vdW-DF-cx run on Sr2OIBr (Ima2), -1.5% biaxial strain in the (100) plane finished: strain energy Es = 2.739 meV/atom, mean in-plane stress (negative in compression) = -1.057 GPa
PBEsol run on wurtzite cadmium selenide (#186), +1.5% [11-20] uniaxial strain, lateral dimensions fixed finished: strain energy Es = 1.422 meV/atom, axial stress under uniaxial loading (tensile positive) = 1.071 GPa